Simulation summary

PBEsol on HSE06 geometries gives interstitial Ru in diamond cubic Si (Fd-3m) (charge -1, spin 1/2, about D2d symmetry, nucleus: Si with 4 Si at 2.35 to 2.36 Å, 5.94 Å from the atom with the most spin, mean of 4 alike) (remark: the isotropic part lacks core polarization) an isotropic part of the ²⁹Si hyperfine tensor of 1.48 MHz and a ²⁹Si dipolar hyperfine coupling T (A∥ = a_iso + 2T) of -0.13 MHz.

PBEsol on HSE06 geometries predicts that a Ta interstitial in 4H-silicon carbide (4H polytype, charge 0, spin 1/2, about C3v symmetry, nucleus: Si with 4 C at 1.78 to 2.01 Å and 1 Ta at 2.25 Å, 2.25 Å from the atom with the most spin, mean of 3 alike) (remark: the isotropic part lacks core polarization) has an isotropic part of the ²⁹Si hyperfine tensor of 5.05 MHz and a ²⁹Si dipolar hyperfine coupling T (A∥ = a_iso + 2T) of -1.97 MHz.

PBEsol on HSE06 geometries gives a C dopant on a Si site paired with a Sn dopant on a Si site in low quartz (silica) (charge +1, spin 1/2, about C1 symmetry, nucleus: Si with 4 O at 1.61 to 1.62 Å, 3.44 Å from the atom with the most spin) (remark: the isotropic part lacks core polarization) an isotropic part of the ²⁹Si hyperfine tensor of 3.03 MHz and a ²⁹Si dipolar hyperfine coupling T (A∥ = a_iso + 2T) of -0.65 MHz.

DD-PBE0 on HSE06 geometries gives a C dopant on a Si site paired with a vacancy on the Si sublattice in beta-silicon nitride (charge 0, spin 1, about C1 symmetry, nucleus: Si with 4 N at 1.72 to 1.74 Å, 1.72 Å from the atom with the most spin) (remark: the ground state is unsure; the isotropic part lacks core polarization) an isotropic part of the ²⁹Si hyperfine tensor of 14.4 MHz and a ²⁹Si dipolar hyperfine coupling T (A∥ = a_iso + 2T) of -0.73 MHz.